First-principles data

[DFT-HSE06] KNaPdSe₂ [Cmc2₁, no. 36]: electron effective mass = 0.57 m_e
[MS0] Li₂YLuS₄ [I-4m2, no. 119]: electron effective mass = 0.39 m_e
[r²SCAN+D3(BJ)] chalcopyrite LiGaTe₂ [I-42d, no. 122]: electron effective mass = 0.51 m_e
[DFT-HSE06] ScSbO4 [P21/c]: electron effective mass = 0.46 m_e
[r²SCAN+D3(BJ)] MgV₂Cl₆ [C2/m, no. 12] (remark: not the ground state; doubtful): electron effective mass = 1.95 m_e
[SCAN+rVV10] K₂AgAuZrTe₄ [C222, no. 21] (remark: doubtful): electron effective mass = 0.53 m_e
[DFT-r2SCAN] ordered Cd₀.₂₅Mg₀.₅Zn₀.₂₅Te [Pmm2, no. 25]: electron effective mass = 0.16 m_e
[PBEsol+D3(BJ)] Sr₂ZnPAs [P2₁/m, no. 11]: electron effective mass = 0.11 m_e
[DFT-PBEsol] YSc₃Al₄O₁₂ [Pm, no. 6] (remark: doubtful): electron effective mass = 3.29 m_e
[SG4] ScBiSb2Se6 [Cm], sheet, 2 layers: electron effective mass = 0.20 m_e
[WC] ZnTiO₃ [Cmc2₁, no. 36] (remark: doubtful): electron effective mass = 1.96 m_e
[rVV10] Hf₂ZrSnS₈ [C2/m, no. 12], 2D form, 1 monolayer: electron effective mass = 0.37 m_e
[BEEF-vdW] NaAgPbSe2 [P2/c]: electron effective mass = 0.35 m_e
[DFT-PBEsol] Na₂PdCl₆ [R-3, no. 148]: electron effective mass = 1.87 m_e
[HLE16] ordered Cd₀.₅Zn₀.₅Si₀.₅Ge₀.₅As₂ [I-4, no. 82]: electron effective mass = 0.06 m_e
[DFT (LDA)] ScPb₂BiO₆ [P2₁/c, no. 14] (remark: doubtful): electron effective mass = 0.53 m_e
[HISS] SnGeO3 [R-3] (remark: doubtful: differences from other cells or methods may come from unequal k-meshes, smearings or other settings): electron effective mass = 0.88 m_e
[LAK] WMoS3Se [P2/m], sheet, 2 layers (remark: doubtful): electron effective mass = 0.50 m_e
[HLE16] CsIF₆ [R-3, no. 148] (remark: doubtful): electron effective mass = 5.84 m_e
[PBEsol+D3(BJ)] ordered Ba₄Si₀.₅Ge₀.₅Br₄ [P-1, no. 2]: electron effective mass = 0.54 m_e
[rVV10] InSbSSe2 [P3m1], sheet, 1 layer: electron effective mass = 0.16 m_e
[DFT (LDA)] BeHgS2 [R3m]: electron effective mass = 0.12 m_e
[DFT-r2SCAN] ZnWN2 [P63/mmc]: electron effective mass = 0.46 m_e
[DFT-PBEsol] ScAlAs₂S₈ [P-4, no. 81]: electron effective mass = 0.64 m_e